perovskite SrTiO3 with 4 Ca for Sr in 8 formula units, one quasi-random cell, (111) film at 0% biaxial strain, space group P1, pseudocubic axes a ≤ b ≤ c by r²SCAN+rVV10 (remark: not checked against measurements; the perovskite cell's tilts and polarity may come from its cation order; omits the quantum motion that keeps real SrTiO3 non-polar; includes local shifts around the defects) -> mean polar displacement Δ_Ti along a 0.001 Å, average polar shift of Ti in the b direction 0.010 Å, avg. Ti polar shift ∥ c 0.142 Å